{"formula": "NiHg4", "sg": "Im-3m, no. 229", "case": "(100) surface plane, top layer a half layer of Hg, then Ni", "xc": "DFT (r2SCAN)", "surface energy σ [J/m^2]": 0.79}
{"formula": "MgIr3Ga2", "sg": "P4/mmm, no. 123", "case": "(001) surface plane, top layer a half layer of Ir, then Ga", "xc": "DFT (r2SCAN)", "surface energy σ [J/m^2]": 2.34}